Simulation summary

compound & symmetry & theory & result \\
\hline
BiF₄ & I4₁/amd, No. 141 & DFT (r2SCAN) & solar absorptivity of the opaque material 74 %; daylight transmission at 10 nm thickness 94 %; hyperbolic bandwidth 0.41 eV; average interband contribution to Im(ε) in the 800–2500 nm range 4.4 \\
C₁₀H₁₀Cl₂N₆O & P1̄, No. 2 & r2SCAN+rVV10 shifted to the HSE06 gap & direct absorption onset at α = 1 μm⁻¹ 4.50 eV; theoretical absorption onset energy minus bandgap 0.04 eV; direct absorption onset at α = 10 μm⁻¹ 4.57 eV; α_dir(589 nm) 0.00 per μm; ideal PCE at 0.5 μm absorber thickness (direct transitions only) 0.0 % \\
Sc2MgN & Cmcm & DFT (r2SCAN) & log-log slope of magnetic moment versus volume 4.53; bulk modulus (K) 77.1 GPa \\
C9H14N2O7 & P21 & r2SCAN + SOC & r²SCAN bandgap including SOC 3.82 eV \\
SrPdAuAs₂ & P4/nmm, No. 129 & DFT (r2SCAN) & rigidity modulus 26.6 GPa; modulus of elasticity 72.6 GPa; Poisson's ratio 0.36; theoretical density 8.58 g/cm³; bulk modulus (K) 89.1 GPa; universal anisotropy index A^U 0.32 \\
TaSb₃O₈ & Pc, No. 7 & DFT (r2SCAN) & energy above the ground-state hull 0.0 meV atom⁻¹; E_coh per atom 5.15 eV atom⁻¹; theoretical density 7.00 g/cm³; formation energy with SOC -1.950 eV atom⁻¹ \\
CsLiCeBr6 & P-31c & r2SCAN+rVV10 & energy above the ground-state hull 52 meV atom⁻¹; E_coh per atom 3.56 eV atom⁻¹; theoretical density 3.60 g/cm³ \\
Mn₂PdPt₉ & P4/mmm, No. 123 & DFT (r2SCAN) & electronic density of states N(EF) with SO coupling 0.82 per eV per atom \\
CaFeRuGe2 & I-4m2 & DFT (r2SCAN) & cell volume per atom 17 Å3/atom \\
Sr₃(PO₄)₂ & Cmce, No. 64 & r2SCAN shifted to the HSE06 gap & direct absorption onset at α = 1 μm⁻¹ 7.23 eV; theoretical absorption onset energy minus bandgap 0.78 eV; direct absorption onset at α = 10 μm⁻¹ 8.42 eV; α_dir(589 nm) 0.00 per μm; ideal PCE at 0.5 μm absorber thickness (direct transitions only) 0.0 % \\
Ba₅AuP₂O & Cmc2₁, No. 36 & r2SCAN+rVV10 & average QTAIM atomic volume of Ba 28.2 Å³; average QTAIM atomic volume of Au 39.6 Å³; average QTAIM atomic volume of P 39.3 Å³; average QTAIM atomic volume of O 16.5 Å³ \\
Hf₂Pd₉Cu & P4/mmm, No. 123 & DFT (r2SCAN) & bulk modulus 182 GPa \\